Simulation summary

Q: What does TM give for LaYMo2N6 in Pm (remark: doubtful: it includes the strain energy of another functional's geometry)?
A: The YMoN3–LaMoN3 mixing energy (P21/m endmembers as reference) is 17.30 meV per atom.